DFT results

- CoNiSi (Amm2): DFT (PBEsol) magnetic moment 0.16 μB per atom
- Fe2BiAsO6 (Cmc21): PBE+U magnetic moment 0.00 μB per atom
- NiPd (P63/mmc): DFT (r2SCAN) magnetic moment 0.57 μB per atom
- Sr2CuSbO6 (Fm-3m), +2% uniaxial strain along [001]: DFT (r2SCAN) magnetic moment 0.00 μB per atom
- NdZn2Si2 (I4/mmm), at 4 GPa: DFT (PBEsol) magnetic moment 0.71 μB per atom
- K2Ag4Fe2O5 (P21/c): DFT (r2SCAN) magnetic moment 0.00 μB per atom
- ScBi2FeO6 (R3): DFT (PBEsol) magnetic moment 0.50 μB per atom
- Hf2CrN3 (P-3m1), +4.5% biaxial strain in the (0001) plane, other dimensions held: DFT (PBE) (remark: doubtful) magnetic moment 0.36 μB per atom
- MoTiV2O8 (Cm): DFT (PBEsol) magnetic moment 0.28 μB per atom
- WCo3 (P63/mmc), on the lattice of WRu3: DFT (PBEsol) magnetic moment 0.29 μB per atom
- Nb2TiVS8 (Cm), +2% biaxial strain in the (001) plane: DFT (PBEsol) magnetic moment 0.10 μB per atom
- Fe3Co3Pt2 (Pmmm): DFT (PBEsol) magnetic moment 1.76 μB per atom